First-principles data

monoclinic Mn1 Na2 Se3 in No. 12 was studied in r²SCAN+rVV10, where its theoretical density equals 4.34 g/cm³, its signed distance to the hull of all other phases (positive above) equals 11 meV/atom and its cohesive energy equals 3.30 eV per atom. tetragonal Ag1 H2 Rb1 in No. 122 was studied in r2SCAN meta-GGA, where its calculated energy gap equals 2.83 eV. Within r2SCAN meta-GGA, K2Ge2O5 in P-43m is found to have a theoretical density of 2.95 g/cm³, a signed distance to the hull of all other phases (positive above) of 101 meV/atom and a cohesive energy of 4.46 eV per atom. monoclinic Cu2 F5 Rb1 in No. 15 was studied in r2SCAN meta-GGA, where its maximum altermagnetic spin splitting equals 0.22 eV, its mean altermagnetic band splitting equals 0.048 eV and its E(lowest non-altermagnetic order) − E(lowest altermagnetic order) equals 4.9 meV per magnetic atom. Within GGA-PBE, rhombohedral Hf1 Mg2 O6 Ti1 in No. 146 is found to have a calculated direct band gap of 3.79 eV. Within r2SCAN meta-GGA, tetragonal Nb1 Rh1 Ti2 in No. 123 is found to have a formation energy of -0.45 eV per atom. Within r²SCAN+U+rVV10, trigonal Cl6 Nb1 V2 in No. 163 is found to have a calculated energy gap of 1.92 eV. rhombohedral Au3 Bi2 Na1 Rb2 in No. 160 was studied in r²SCAN+rVV10, where its shear modulus μ equals 9 GPa and its Young's modulus equals 24 GPa.